Simulation summary

ZrIrZnIn intermetallic (F-43m) by TM → volume 17.1 Å³/atom
strontium palladium oxide Sr2PdO4 (Cmmm) by LDA → calculated band gap 0.58 eV